Relaxed structures from a DFT study of an O vacancy near the interface of amorphous Al2O3 on monolayer MoS2

They can include metastable forms and reference structures, such as a clean host or a free molecule. Learned potentials proposed many of the starting structures, and made any amorphous part.

A periodic cell (Al60H8Mo16O93S32, charge +2), relaxed in r2SCAN+rVV10:
209
Lattice="12.6898 0 0 0 10.9897 0 0 0 19.6064" pbc="T T T"
S 3.638 1.747 1.527
S 6.805 1.747 1.528
S 9.973 1.746 1.532
S 2.039 4.492 1.537
S 5.221 4.491 1.523
S 8.388 4.494 1.521
S 11.567 4.497 1.516
S 0.464 7.248 1.507
S 3.645 7.232 1.518
S 6.804 7.241 1.531
S 9.963 7.252 1.521
S 2.063 9.985 1.542
S 5.228 9.987 1.529
S 8.386 9.989 1.534
S 0.429 1.753 1.604
S 11.527 9.985 1.551
Mo 2.054 0.836 3.091
Mo 5.219 0.831 3.086
Mo 8.385 0.831 3.088
Mo 11.545 0.821 3.107
Mo 0.453 3.6 3.11
Mo 3.636 3.577 3.086
Mo 6.806 3.578 3.086
Mo 9.98 3.591 3.08
Mo 2.05 6.332 3.075
Mo 5.22 6.316 3.086
Mo 8.39 6.321 3.08
Mo 11.564 6.337 3.061
Mo 0.447 9.068 3.078
Mo 3.649 9.058 3.081
Mo 6.808 9.073 3.093
Mo 9.964 9.072 3.101
S 3.636 1.745 4.64
S 6.8 1.749 4.649
S 9.974 1.763 4.636
S 2.054 4.511 4.647
S 5.22 4.487 4.646
S 8.393 4.493 4.646
S 11.555 4.536 4.622
S 0.46 7.24 4.631
S 3.636 7.232 4.642
S 6.805 7.235 4.645
S 9.98 7.235 4.637
S 2.046 9.968 4.606
S 5.219 9.989 4.646
S 0.455 1.75 4.658
S 8.384 9.993 4.659
S 11.56 9.977 4.658
H 1.941 10.774 6.596
H 8.327 6.946 6.762
H 8.805 0.957 6.947
O 11.392 3.47 7.217
H 3.064 2.272 7.366
O 2.112 2.626 7.443
O 2.137 10.972 7.526
O 11.62 6.581 7.646
O 9.229 1.421 7.67
O 8.51 6.886 7.713
O 12.168 0.653 7.83
O 4.65 2.049 7.757
O 10.466 9.186 7.837
Al 10.937 1.987 7.942
O 0.683 8.907 7.882
O 6.648 4.562 8.043
O 3.88 4.82 7.997
Al 11.957 4.864 8.031
O 1.031 5.332 7.978
Al 0.727 7.135 8.24
Al 10.205 7.528 8.174
Al 1.114 1.345 8.292
Al 2.26 4.156 8.338
O 2.692 7.582 8.264
Al 11.956 9.907 8.26
Al 5.251 3.599 8.355
Al 2.459 9.395 8.426
O 4.455 9.917 8.381
O 5.6 7.156 8.535
Al 5.144 0.627 8.649
Al 7.112 6.092 8.612
Al 3.954 6.438 8.685
O 6.804 1.086 9.145
Al 5.409 8.739 9.303
Al 8.584 1.55 9.394
O 0.268 2.647 9.37
O 10.347 2.257 9.603
O 2.076 1.069 9.777
O 11.549 4.823 9.781
O 10.154 7.226 9.896
O 0.251 7.257 9.976
O 2.559 3.857 10.059
O 12.034 9.898 10.112
O 9.21 0.053 10.203
O 5.178 3.392 10.157
O 6.725 9.366 10.21
O 2.125 9.629 10.219
O 7.608 6.237 10.316
O 4.733 0.606 10.429
O 3.716 6.141 10.443
Al 11.56 3.194 10.484
Al 1.612 2.533 10.614
O 7.87 2.566 10.708
Al 11.553 6.335 10.711
O 4.565 8.554 10.844
Al 3.065 0.141 10.917
Al 6.099 1.928 10.851
Al 0.643 8.746 10.891
Al 10.501 10.081 10.919
Al 7.968 10.169 11.033
Al 3.999 4.461 11.058
Al 8.984 7.158 11.306
Al 3.435 7.475 11.598
O 9.183 8.95 11.575
Al 6.857 5.637 11.791
Al 5.509 9.873 11.758
O 0.345 2.889 11.868
O 6.867 0.181 12.013
O 10.509 3.484 11.982
O 2.542 1.648 12.128
Al 8.787 3.084 12.077
O 10.298 6.217 12.088
O 1.788 7.845 12.1
O 12.626 5.57 12.206
O 5.314 4.996 12.265
O 12.112 8.351 12.319
O 3.851 10.342 12.381
O 2.876 4.298 12.561
O 10.775 10.65 12.594
O 5.692 2.304 12.652
O 7.693 4.319 12.696
O 7.818 6.824 12.737
Al 0.887 1.613 13.08
Al 1.012 4.334 13.099
Al 10.942 4.869 13.057
Al 0.544 7.047 13.111
O 8.799 1.693 13.157
O 6.16 8.965 13.184
O 4.013 7.082 13.261
Al 10.957 9.061 13.468
Al 6.996 1.236 13.617
Al 3.347 2.679 13.581
Al 10.326 0.984 13.669
Al 6.054 3.853 13.717
O 1.401 10.983 13.736
Al 3.162 10.753 13.874
Al 3.442 5.536 13.985
O 12.033 1.503 14.066
Al 8.134 5.719 14.102
O 1.596 5.782 14.128
O 1.565 2.864 14.175
Al 4.902 8.279 14.198
O 12.192 4.289 14.294
O 9.646 4.76 14.289
O 4.308 3.918 14.525
O 9.568 8.547 14.509
O 3.764 1.229 14.627
O 12.22 7.168 14.648
O 6.867 2.612 14.79
O 6.565 5.28 14.78
Al 7.439 9.127 14.76
O 6.934 10.881 14.797
O 3.663 9.427 14.926
O 11.791 9.706 14.935
Al 0.331 10.906 15.139
O 9.845 0.378 15.213
Al 12.544 2.805 15.438
O 6.036 8.22 15.524
Al 0.075 5.607 15.653
O 3.753 6.008 15.709
O 8.459 6.529 15.748
Al 10.083 7.13 15.837
Al 9.889 4.34 16.024
Al 12.615 8.306 16.064
Al 10.02 9.784 16.127
O 10.798 2.806 16.219
O 1.206 9.574 16.162
O 0.528 1.267 16.268
Al 4.104 1.406 16.38
Al 4.284 4.419 16.438
O 11.019 5.67 16.352
O 8.246 9.587 16.407
O 0.649 4.09 16.511
Al 2.932 9.512 16.535
Al 6.998 2.74 16.568
Al 7.06 5.479 16.583
Al 7.064 0.007 16.651
Al 9.854 1.379 16.674
O 1.01 6.923 16.67
O 3.312 2.918 16.755
O 8.317 4.101 16.76
O 10.944 8.335 16.798
O 5.75 1.298 16.865
O 5.868 4.073 17.009
Al 2.729 6.629 17.032
O 8.165 1.417 17.101
O 3.033 0.18 17.195
Al 5.604 8.061 17.23
O 3.675 8.142 17.363
O 10.564 10.972 17.506
Al 1.978 3.737 17.583
Al 1.4 0.775 17.714
O 6.321 6.614 17.693
O 5.978 9.776 17.707
O 2.965 5.13 17.897
H 11.34 10.829 18.089
H 5.529 10.188 18.456
O 1.543 2.343 18.588
O 0.339 10.74 18.587
H 0.582 10.173 19.321
H 1.018 2.347 19.419

A periodic cell (Al60H8Mo16O93S32), relaxed in r2SCAN+rVV10:
209
Lattice="12.6898 0 0 0 10.9897 0 0 0 19.6064" pbc="T T T"
S 3.608 1.871 1.547
S 2.008 4.603 1.536
S 5.189 4.642 1.549
S 5.265 10.159 1.453
S 0.403 1.876 1.635
S 6.781 1.896 1.556
S 9.946 1.892 1.58
S 11.526 4.629 1.563
S 8.366 4.653 1.561
S 0.402 7.365 1.552
S 3.581 7.403 1.57
S 6.763 7.391 1.57
S 9.926 7.4 1.571
S 2.031 10.071 1.593
S 8.36 10.133 1.573
S 11.493 10.133 1.565
Mo 2.024 0.949 3.112
Mo 5.205 0.927 3.101
Mo 11.511 0.94 3.149
Mo 8.354 0.976 3.121
Mo 0.441 3.734 3.137
Mo 3.604 3.71 3.1
Mo 6.783 3.738 3.114
Mo 9.94 3.733 3.127
Mo 1.964 6.416 3.101
Mo 5.173 6.463 3.113
Mo 8.349 6.476 3.122
Mo 11.514 6.463 3.114
Mo 0.343 9.177 3.12
Mo 6.745 9.248 3.122
Mo 9.955 9.235 3.143
Mo 3.776 9.296 3.102
S 3.613 1.869 4.639
S 3.571 7.409 4.636
S 2.037 10.062 4.607
S 0.439 1.871 4.678
S 6.764 1.895 4.669
S 9.931 1.9 4.68
S 2.037 4.623 4.683
S 5.179 4.633 4.665
S 8.356 4.649 4.682
S 11.529 4.653 4.67
S 0.42 7.352 4.668
S 6.755 7.388 4.676
S 9.935 7.387 4.684
S 8.347 10.139 4.688
S 11.528 10.123 4.726
S 5.248 10.172 4.761
H 2.182 10.752 6.573
H 8.367 6.996 6.768
H 9.048 1.779 6.997
H 3.177 2.314 7.303
O 2.198 2.618 7.409
O 11.293 3.469 7.417
O 2.295 10.932 7.535
O 4.635 2.067 7.746
O 11.629 6.592 7.716
O 8.529 6.917 7.725
O 12.325 0.638 7.814
O 9.389 1.553 7.878
O 0.766 8.89 7.888
O 10.543 9.207 7.869
O 6.675 4.543 8.035
O 3.877 4.807 8.025
O 1.032 5.326 8.024
Al 11.158 1.943 8.136
Al 11.958 4.882 8.085
Al 1.273 1.315 8.237
Al 0.756 7.123 8.248
Al 10.218 7.565 8.212
Al 12.059 9.889 8.22
Al 5.254 3.613 8.331
O 2.716 7.538 8.301
Al 2.239 4.117 8.359
Al 2.529 9.341 8.44
O 4.497 9.842 8.44
Al 5.038 0.593 8.587
Al 7.152 6.072 8.596
O 5.638 7.128 8.571
Al 3.986 6.418 8.701
O 6.698 0.978 9.03
Al 8.352 1.308 9.3
O 0.451 2.773 9.289
Al 5.514 8.706 9.358
O 2.07 1.003 9.804
O 11.544 4.801 9.845
O 10.124 7.223 9.933
O 10.941 1.729 9.975
O 0.245 7.276 9.982
O 2.661 3.824 10.07
O 12.149 10.033 10.084
O 9.159 10.934 10.111
O 5.253 3.414 10.152
O 2.193 9.57 10.249
O 7.631 6.183 10.313
O 6.858 9.253 10.304
O 4.706 0.666 10.384
O 3.74 6.141 10.472
Al 10.838 0.057 10.648
Al 1.722 2.503 10.61
O 7.935 2.452 10.593
Al 11.768 3.209 10.582
Al 11.546 6.366 10.736
Al 6.059 1.904 10.825
Al 3.111 0.086 10.93
O 4.64 8.524 10.887
Al 0.623 8.766 10.904
Al 4.043 4.462 11.071
Al 8.14 10.017 11.169
Al 8.988 7.125 11.352
Al 3.436 7.49 11.611
O 0.421 2.868 11.845
Al 6.872 5.569 11.771
Al 5.621 9.771 11.828
O 9.231 8.853 11.894
O 6.944 0.091 12.026
Al 8.806 3.031 11.992
O 10.54 3.445 11.968
O 2.592 1.632 12.129
O 10.305 6.176 12.118
O 1.785 7.85 12.128
O 12.645 5.54 12.209
O 5.332 4.956 12.291
O 12.084 8.319 12.287
O 3.951 10.34 12.388
O 10.792 10.843 12.413
O 5.748 2.247 12.623
O 7.708 4.234 12.631
O 2.898 4.282 12.566
O 7.807 6.736 12.739
Al 0.936 1.594 13.079
O 8.803 1.683 13.11
Al 1.05 4.339 13.123
Al 10.956 4.83 13.068
Al 0.511 7.05 13.109
Al 10.677 9.099 13.114
O 6.218 8.874 13.24
O 4.031 7.064 13.268
Al 10.353 1.043 13.646
Al 7.035 1.178 13.614
Al 3.361 2.655 13.6
Al 6.077 3.795 13.714
O 1.429 10.954 13.685
Al 3.195 10.717 13.868
O 12.065 1.507 14.03
Al 3.467 5.513 13.986
Al 8.153 5.664 14.102
O 1.621 5.769 14.13
O 1.595 2.845 14.171
Al 4.935 8.225 14.246
O 12.214 4.243 14.289
O 9.651 4.689 14.286
O 4.33 3.878 14.524
O 9.495 8.564 14.483
O 3.779 1.198 14.624
O 12.193 7.064 14.641
O 11.71 9.675 14.747
O 6.887 2.558 14.782
O 6.595 5.215 14.767
Al 7.5 9.074 14.794
O 6.954 10.832 14.803
O 3.681 9.388 14.917
Al 0.287 10.829 15.049
O 9.825 0.391 15.147
Al 12.554 2.753 15.445
O 6.06 8.202 15.574
Al 0.079 5.557 15.668
O 3.779 5.971 15.707
O 8.486 6.486 15.725
Al 10.114 7.092 15.79
Al 9.891 4.297 16.035
Al 12.602 8.254 15.979
O 1.186 9.504 16.024
Al 10.062 9.753 15.993
O 0.52 1.183 16.211
O 10.803 2.761 16.203
Al 4.102 1.348 16.391
O 11.02 5.62 16.356
O 8.295 9.578 16.42
O 0.66 4.034 16.514
Al 4.271 4.378 16.467
Al 2.897 9.459 16.509
Al 6.998 2.683 16.567
Al 7.061 5.426 16.581
O 1.014 6.883 16.644
Al 9.858 1.328 16.655
O 10.965 8.313 16.721
Al 7.079 10.94 16.673
O 3.31 2.863 16.761
O 8.316 4.056 16.753
O 5.756 1.247 16.851
O 5.869 4.02 16.99
Al 2.729 6.588 17.025
O 2.999 0.125 17.147
O 8.175 1.376 17.1
Al 5.607 8.029 17.274
O 3.662 8.103 17.341
O 10.643 10.922 17.386
Al 1.975 3.669 17.616
Al 1.364 0.707 17.689
O 6.309 6.553 17.675
O 6.005 9.729 17.752
O 2.975 5.073 17.862
H 11.36 10.733 18.028
O 0.382 10.55 18.491
O 1.48 2.263 18.567
H 5.718 10.074 18.617
H 0.574 10.223 19.379
H 1.037 2.252 19.463

A periodic cell (Al60H8Mo16O93S32, charge +1, net moment 1 μB), relaxed in r2SCAN+rVV10:
209
Lattice="12.6898 0 0 0 10.9897 0 0 0 19.6064" pbc="T T T"
S 3.636 1.808 1.538
S 6.806 1.81 1.548
S 5.22 4.553 1.542
S 0.453 7.307 1.538
S 3.642 7.29 1.537
S 5.231 10.045 1.543
S 0.421 1.813 1.627
S 9.967 1.81 1.567
S 2.031 4.551 1.551
S 8.389 4.557 1.552
S 11.557 4.561 1.552
S 6.806 7.301 1.556
S 9.963 7.311 1.558
S 2.053 10.044 1.564
S 8.386 10.049 1.56
S 11.524 10.048 1.582
Mo 2.056 0.899 3.103
Mo 5.216 0.891 3.095
Mo 8.378 0.891 3.113
Mo 11.531 0.879 3.138
Mo 3.63 3.638 3.095
Mo 6.801 3.641 3.104
Mo 0.45 3.664 3.129
Mo 9.971 3.651 3.114
Mo 2.043 6.389 3.091
Mo 5.22 6.376 3.103
Mo 8.384 6.382 3.109
Mo 11.56 6.395 3.098
Mo 0.437 9.125 3.104
Mo 3.652 9.117 3.093
Mo 6.805 9.131 3.112
Mo 9.959 9.134 3.129
S 3.639 1.807 4.641
S 2.05 10.033 4.618
S 0.457 1.81 4.668
S 6.792 1.81 4.662
S 9.955 1.821 4.67
S 5.213 4.546 4.657
S 2.055 4.57 4.657
S 8.383 4.554 4.668
S 11.556 4.588 4.654
S 0.464 7.298 4.654
S 3.633 7.294 4.652
S 6.799 7.297 4.666
S 9.973 7.298 4.666
S 11.557 10.036 4.682
S 5.216 10.052 4.656
S 8.376 10.053 4.679
H 2.191 10.792 6.589
H 8.371 7.01 6.776
H 9.047 1.904 7.041
H 3.192 2.34 7.323
O 2.206 2.647 7.402
O 11.304 3.5 7.403
O 2.3 10.967 7.544
O 4.636 2.094 7.74
O 11.632 6.615 7.708
O 8.537 6.938 7.731
O 12.328 0.668 7.809
O 10.554 9.228 7.843
O 9.397 1.612 7.896
O 0.771 8.919 7.876
O 6.678 4.571 8.026
O 3.883 4.837 8.019
O 1.039 5.355 8.015
Al 11.966 4.907 8.095
Al 1.272 1.352 8.243
Al 11.176 1.985 8.156
Al 10.227 7.591 8.22
Al 12.062 9.916 8.226
Al 5.259 3.641 8.339
Al 0.76 7.152 8.251
O 2.724 7.569 8.291
Al 2.244 4.146 8.36
Al 2.532 9.369 8.447
O 4.507 9.875 8.425
Al 5.041 0.626 8.599
Al 7.155 6.097 8.606
O 5.643 7.157 8.566
Al 3.991 6.446 8.706
O 6.702 1.018 9.024
Al 8.353 1.347 9.311
O 0.449 2.806 9.281
Al 5.518 8.736 9.353
O 2.07 1.038 9.805
O 11.545 4.831 9.848
O 10.129 7.257 9.937
O 10.952 1.76 9.987
O 0.247 7.307 9.978
O 2.663 3.854 10.068
O 12.146 10.06 10.081
O 9.163 10.968 10.109
O 5.253 3.44 10.154
O 2.19 9.604 10.246
O 7.632 6.213 10.319
O 6.859 9.291 10.297
O 4.708 0.691 10.388
O 3.741 6.171 10.472
Al 1.723 2.537 10.614
O 7.933 2.488 10.603
Al 11.765 3.244 10.6
Al 10.839 0.087 10.655
Al 11.549 6.398 10.745
Al 6.063 1.932 10.84
Al 3.107 0.12 10.934
O 4.638 8.559 10.877
Al 0.623 8.795 10.907
Al 4.045 4.493 11.074
Al 8.14 10.052 11.168
Al 8.989 7.159 11.358
Al 3.437 7.524 11.609
O 0.423 2.901 11.846
Al 6.872 5.606 11.78
Al 5.617 9.812 11.817
O 9.229 8.888 11.894
O 6.939 0.138 12.014
Al 8.805 3.067 12.002
O 10.539 3.478 11.977
O 2.593 1.663 12.128
O 10.304 6.208 12.121
O 1.785 7.883 12.125
O 12.645 5.572 12.209
O 5.332 4.989 12.294
O 12.082 8.346 12.284
O 3.946 10.367 12.387
O 10.795 10.874 12.418
O 5.738 2.282 12.632
O 2.9 4.312 12.566
O 7.705 4.269 12.641
O 7.807 6.772 12.746
Al 0.939 1.626 13.082
O 8.802 1.715 13.115
Al 1.052 4.373 13.126
Al 10.955 4.865 13.076
Al 0.513 7.081 13.11
Al 10.677 9.13 13.115
O 6.221 8.917 13.228
O 4.034 7.099 13.264
Al 10.352 1.075 13.647
Al 7.033 1.214 13.615
Al 3.366 2.687 13.598
Al 6.079 3.829 13.719
O 1.429 10.986 13.688
Al 3.195 10.749 13.867
O 12.066 1.537 14.032
Al 3.47 5.548 13.983
Al 8.152 5.699 14.109
O 1.623 5.805 14.128
O 1.597 2.879 14.172
Al 4.939 8.264 14.232
O 12.216 4.278 14.291
O 9.651 4.725 14.293
O 4.332 3.911 14.527
O 9.493 8.6 14.485
O 3.78 1.228 14.624
O 12.188 7.094 14.639
O 11.717 9.701 14.749
O 6.885 2.59 14.788
O 6.594 5.248 14.777
Al 7.505 9.104 14.786
O 6.955 10.864 14.798
O 3.683 9.42 14.915
Al 0.283 10.868 15.048
O 9.829 0.418 15.149
Al 12.553 2.789 15.443
O 6.065 8.223 15.559
Al 0.076 5.593 15.67
O 3.78 6.002 15.708
O 8.486 6.52 15.733
Al 10.116 7.122 15.795
Al 9.892 4.33 16.04
Al 12.598 8.294 15.969
O 1.183 9.548 16.041
Al 10.056 9.783 15.998
O 0.519 1.221 16.213
O 10.804 2.794 16.205
Al 4.106 1.381 16.387
O 11.021 5.652 16.365
O 8.288 9.609 16.422
O 0.658 4.069 16.514
Al 4.281 4.408 16.454
Al 2.897 9.49 16.503
Al 7.001 2.72 16.571
Al 7.065 5.462 16.587
O 1.014 6.923 16.64
Al 9.858 1.36 16.651
O 10.965 8.346 16.724
Al 7.082 10.976 16.66
O 3.316 2.898 16.76
O 8.319 4.091 16.764
O 5.757 1.278 16.86
O 5.872 4.055 17.001
Al 2.727 6.62 17.018
O 8.176 1.41 17.101
O 3.007 0.155 17.156
O 3.662 8.136 17.343
Al 5.605 8.056 17.254
O 10.631 10.955 17.397
Al 1.98 3.707 17.601
Al 1.371 0.743 17.678
O 6.313 6.592 17.686
O 5.997 9.76 17.735
O 2.968 5.112 17.871
H 11.365 10.776 18.021
H 5.618 10.146 18.537
O 0.364 10.629 18.512
O 1.503 2.3 18.566
H 1.029 2.289 19.436
H 0.564 10.223 19.36

A periodic cell (Al60H8Mo16O93S32, charge +2), relaxed in r2SCAN+rVV10:
209
Lattice="12.6898 0 0 0 10.9897 0 0 0 19.6064" pbc="T T T"
S 3.631 1.748 1.535
S 6.802 1.747 1.541
S 2.03 4.493 1.547
S 5.216 4.492 1.534
S 8.385 4.494 1.542
S 11.556 4.498 1.541
S 0.451 7.248 1.529
S 3.638 7.233 1.53
S 6.801 7.24 1.546
S 9.96 7.25 1.545
S 5.223 9.986 1.54
S 8.383 9.988 1.55
S 9.966 1.746 1.557
S 0.419 1.753 1.614
S 2.052 9.984 1.555
S 11.523 9.989 1.569
Mo 2.047 0.838 3.1
Mo 5.213 0.832 3.095
Mo 8.377 0.829 3.108
Mo 11.538 0.823 3.13
Mo 0.447 3.599 3.124
Mo 3.629 3.579 3.094
Mo 6.798 3.578 3.1
Mo 9.971 3.588 3.105
Mo 2.044 6.333 3.088
Mo 5.215 6.317 3.098
Mo 8.384 6.322 3.101
Mo 11.557 6.334 3.089
Mo 0.44 9.069 3.097
Mo 3.643 9.059 3.092
Mo 6.803 9.072 3.106
Mo 9.959 9.074 3.12
S 3.631 1.746 4.644
S 2.042 9.973 4.62
S 6.791 1.748 4.663
S 0.454 1.752 4.671
S 9.957 1.758 4.666
S 2.05 4.512 4.657
S 5.211 4.487 4.657
S 8.382 4.492 4.664
S 11.552 4.527 4.651
S 0.458 7.241 4.651
S 3.63 7.234 4.654
S 6.796 7.236 4.661
S 9.972 7.237 4.659
S 5.212 9.99 4.657
S 8.376 9.991 4.676
S 11.555 9.978 4.677
H 2.168 10.793 6.59
H 8.369 7.023 6.788
H 9.069 2.103 7.128
H 3.207 2.353 7.338
O 2.211 2.661 7.393
O 11.315 3.518 7.387
O 2.301 10.979 7.535
O 4.635 2.109 7.73
O 11.632 6.623 7.702
O 8.541 6.947 7.74
O 12.331 0.681 7.805
O 10.561 9.232 7.819
O 9.415 1.68 7.924
O 0.771 8.933 7.867
O 6.681 4.586 8.015
O 3.888 4.852 8.012
O 1.043 5.37 8.006
Al 11.972 4.919 8.107
Al 1.278 1.366 8.24
Al 11.213 2.02 8.195
Al 10.232 7.602 8.23
Al 12.061 9.929 8.232
Al 5.263 3.654 8.345
Al 0.764 7.167 8.256
O 2.727 7.583 8.283
Al 2.25 4.162 8.355
O 4.51 9.893 8.417
Al 2.534 9.384 8.452
Al 5.048 0.644 8.602
Al 7.155 6.108 8.617
O 5.646 7.172 8.562
Al 3.993 6.461 8.71
O 6.708 1.044 9.009
Al 8.356 1.371 9.322
O 0.434 2.812 9.269
Al 5.52 8.753 9.351
O 2.082 1.06 9.793
O 11.545 4.843 9.854
O 10.132 7.274 9.943
O 10.965 1.773 10.015
O 0.246 7.322 9.976
O 2.657 3.87 10.063
O 12.14 10.069 10.079
O 9.166 10.985 10.105
O 5.25 3.452 10.155
O 2.185 9.625 10.243
O 7.631 6.226 10.326
O 6.858 9.313 10.293
O 4.714 0.704 10.388
O 3.74 6.185 10.47
O 7.928 2.506 10.615
Al 1.718 2.551 10.61
Al 11.758 3.264 10.627
Al 10.839 0.099 10.666
Al 11.55 6.415 10.756
Al 3.108 0.139 10.934
Al 6.063 1.947 10.853
O 4.634 8.576 10.87
Al 0.622 8.809 10.91
Al 4.042 4.507 11.076
Al 8.139 10.073 11.168
Al 8.988 7.177 11.366
Al 3.438 7.54 11.608
O 0.425 2.918 11.846
Al 6.869 5.625 11.79
Al 5.614 9.834 11.81
O 9.226 8.907 11.896
O 6.935 0.165 12.007
Al 8.801 3.086 12.015
O 10.534 3.5 11.992
O 2.589 1.674 12.123
O 10.302 6.227 12.128
O 1.785 7.899 12.123
O 12.645 5.588 12.21
O 5.329 5.006 12.296
O 12.081 8.358 12.283
O 3.943 10.382 12.384
O 10.795 10.885 12.426
O 5.725 2.3 12.64
O 2.901 4.324 12.564
O 7.7 4.287 12.653
O 7.805 6.791 12.755
Al 0.94 1.641 13.084
O 8.8 1.73 13.123
Al 1.054 4.389 13.128
Al 10.952 4.888 13.087
Al 0.517 7.096 13.111
Al 10.676 9.141 13.118
O 6.222 8.941 13.221
O 4.035 7.115 13.261
Al 7.03 1.231 13.619
Al 3.372 2.701 13.592
O 1.428 0.012 13.693
Al 10.351 1.089 13.65
Al 6.079 3.848 13.724
Al 3.194 10.763 13.865
O 12.066 1.552 14.035
Al 3.472 5.565 13.98
Al 8.149 5.719 14.119
O 1.627 5.823 14.126
O 1.6 2.894 14.171
Al 4.942 8.282 14.223
O 12.216 4.296 14.294
O 9.649 4.748 14.303
O 4.333 3.927 14.528
O 9.494 8.614 14.489
O 3.782 1.242 14.622
O 12.187 7.109 14.639
O 6.882 2.606 14.793
O 6.592 5.264 14.788
Al 7.508 9.118 14.783
O 11.724 9.711 14.754
O 6.957 10.879 14.797
O 3.683 9.433 14.912
Al 0.279 10.889 15.05
O 9.835 0.43 15.154
Al 12.55 2.809 15.441
O 6.069 8.228 15.55
Al 0.073 5.613 15.672
O 3.781 6.016 15.709
O 8.484 6.538 15.745
Al 10.116 7.138 15.801
Al 9.892 4.348 16.047
Al 12.595 8.316 15.961
Al 10.054 9.797 16.004
O 1.178 9.576 16.065
O 0.517 1.243 16.216
O 10.804 2.812 16.209
Al 4.112 1.398 16.38
Al 4.292 4.422 16.44
O 11.022 5.67 16.374
O 8.286 9.624 16.425
O 0.655 4.088 16.514
Al 2.9 9.505 16.498
Al 7.005 2.74 16.575
Al 7.068 5.483 16.596
O 1.014 6.945 16.639
Al 7.086 0.005 16.654
Al 9.859 1.377 16.651
O 10.966 8.364 16.73
O 3.323 2.916 16.757
O 8.321 4.109 16.777
O 5.759 1.294 16.869
O 5.875 4.074 17.014
Al 2.727 6.635 17.013
O 8.178 1.427 17.105
O 3.017 0.169 17.162
Al 5.607 8.07 17.242
O 3.663 8.153 17.346
O 10.624 10.972 17.41
Al 1.986 3.729 17.583
Al 1.381 0.76 17.666
O 6.319 6.616 17.702
O 5.995 9.779 17.722
O 2.962 5.134 17.883
H 11.362 10.799 18.028
H 5.535 10.203 18.457
O 1.524 2.321 18.562
O 0.36 10.701 18.555
H 0.617 10.157 19.302
H 1.006 2.317 19.396
